When BeCN2 (space group No. 122) (at a pressure of 6 GPa) is calculated with GW (G0W0@PBEsol), the calculated lowest direct bandgap is 6.635 eV.
We ran HSEsol on PdNi5 (space group No. 65) (remark: doubtful: the cell isn't fully relaxed) and found that its calculated bandgap energy is 0.00 eV.